Calculated properties

According to ωB97M-V//r2SCAN+rVV10, the reaction Al(CO)* + CO(g) → Al(CO)2* at a top Al atom (originally bonded to 5 F) on amorphous AlF3 (1.39 nm² cell) (remark: not checked against measurements; a state may be metastable; one site of one small amorphous model) has a reaction energy of the ligand's uptake of 0.14 eV.
According to rev-vdW-DF2//r2SCAN+rVV10, the reaction Hf* + F* + HCOOH(g) → Hf(HCOO)* + HF(g) at a top Hf atom (originally bonded to 6 F; already out on the surface, 6.3 Å from its lattice site) on F-terminated m-HfO2(-111) (18.3 F nm⁻²) (with surface reconstruction, 1.31 nm² surface cell) (remark: not checked against measurements; includes a rearrangement of the surface; the surface has many rebuilt forms, and lower ones may exist; the surface is metastable, as it has a lower form) has a reaction energy of the ligand's uptake of 0.00 eV.